Formula	Space group	Functional	Density of states within about 0.2 eV of the Fermi energy [states/eV per atom]
tetragonal YHfCu₄	P4/mmm, No. 123	rev-vdW-DF2	0.460